Calculated properties

At the HSE06 level, tetragonal Li2LaSi2 (P4/mmm, no. 123) shows a theoretical band gap of 0.00 eV.

According to r2SCAN+D3(BJ), trigonal Hf4SnS3Se7 (P3m1, no. 156) (+0.8% uniaxial strain along [1-100]) has a theoretical band gap of 0.58 eV.

According to r2SCAN, Na4K2I5Cl (C2/m) (+2.4% shear strain between [010] and [001]) (remark: doubtful: the differences between the cells may be largely numerical noise or rounding) has a theoretical band gap of 4.21 eV.

At the r2SCAN level, tetragonal GdPd2Si2 (I4/mmm, no. 139) shows a theoretical band gap of 0.00 eV.